4H-SiC [P6₃mc, #186], Cu dopant on a Si site, 4H polytype, charge -2, spin 1/2, on the hexagonal site of Si, about Cs symmetry, nucleus: C with 4 Si at 1.88 to 1.91 Å, 4.75 Å from the atom with the most spin, mean of 2 alike by HSE06 => isotropic ¹³C hyperfine coupling constant 9.23 MHz, ¹³C anisotropic hyperfine parameter b (A∥ = a + 2b) 3.77 MHz, spin-up minus spin-down electron count in the atom's Voronoi cell 0.031 electrons, s-orbital spin population in the atom's PAW sphere 0.002 electrons, local p-channel spin population (PAW-sphere projection) 0.019 electrons